r²SCAN+rVV10 run on (101)-oriented α-cristobalite SiO2 with 4.9 single surface silanol groups per square nanometer, etch step (*O)3SiH + H2O(g) → (*O)3Si(OH) + H2(g) (H2O replacing H), periodic slab with a lateral area of 1.63 nm² finished: Si-O distance at the transition state (a bond that the reaction forms) = 1.86 Å, H-H distance at the transition state (a bond that the reaction forms) = 1.09 Å, oxygen–hydrogen separation in the transition state for the bond that breaks = 1.16 Å, silicon–hydrogen separation in the transition state for the bond that breaks = 1.69 Å, lower bound on the wavenumber of the unstable (imaginary) mode at the TS = 1231 1/cm